{"formula": "Pu₂Cl₂F₃", "sg": "C2/m, No. 12", "xc": "r2SCAN", "volume [Å3/atom]": 18.4}
{"formula": "NpAuNaSe₃", "sg": "Cmcm, No. 63", "xc": "r2SCAN+rVV10 shifted to the HSE06 gap", "n (E ∥ a, λ = 589 nm)": 3.04, "index of refraction along b at a wavelength of 589 nm": 2.89, "n_c(589 nm)": 3.30}